Computed values

At the SevenNet-0 (machine-learned potential) level, AgSbH4F2 (I4/mmm) shows a compression modulus of 21 GPa.